We ran DD-RSH-CAM on the neutral Se vacancy (V_Se) (site 1 of 3) in triclinic Cs2 Ge1 Se4 (space group P-1) (supercell of 28 atoms) and found that its computed width of the largest electronic gap close to EF is 3.225 eV and its computed ε(lowest unoccupied) − ε(highest occupied) is 3.225 eV.
When hexagonal ZrO is calculated with PBEsol, the mean density of states in a window of roughly ±0.4 eV centred on EF is 0.106 states/eV per atom.
We ran r2SCAN on a neutral P vacancy (site 1 of 2) in Ga5AlP2As4 (space group P3m1) (36-atom cell) (remark: doubtful) and found that its computed width of the largest electronic gap close to EF is 0.247 eV.
When neutral interstitial Mn (Mn_i) in monoclinic Cr1 Mn4 O8 (space group C2/m) (26-atom cell, chemical potentials of the pure elements) is calculated with PBEsol (remark: not the ground state), the defect formation enthalpy ΔHf is -1.2 eV.
When orthorhombic As3 Ga5 P1 Sb1 (space group Imm2) is calculated with r²SCAN+D3(BJ), the computed band gap is 0.7 eV.
When trigonal As2 Ca1 Mn2 (space group P-3m1) is calculated with r²SCAN+rVV10, the largest atomic spin magnetic moment is 4.157 μ_B.
We ran HSE06 on a (0001) thin film of Ag1 In2 Ni2 (film thickness ~10 Å, plane indexed on the ordered lattice, Bi replacing the outermost In atoms) and found that its mean density of states in a window of roughly ±0.2 eV centred on EF is 0.353 states/eV per atom.
We ran HSE06 on the monoclinic Ba1 Co1 Cu1 F6(100) surface (space group C2) (d_slab = 8.4 Å) (remark: doubtful) and found that its electron affinity χ is 5.8 eV.
When BaAuZn2Ge (space group I4mm) is calculated with HSE12, the mean density of states in a window of roughly ±0.4 eV centred on EF is 0.303 states/eV per atom.
When triclinic Au1 S2 Sb1 (space group P-1) is calculated with LDA, the computed band gap is 0.9 eV.
When tetragonal Au3 Ca1 Y2 (space group P4/mmm) is calculated with PBEsol, the enthalpy of formation is -0.8 eV atom⁻¹.
We ran PBEsol on the neutral Co vacancy (V_Co) in tetragonal Co1 Ni2 Y3 (space group P4/mmm) (24-atom cell, chemical potentials of the pure elements) and found that its defect formation enthalpy ΔHf is 0.4 eV.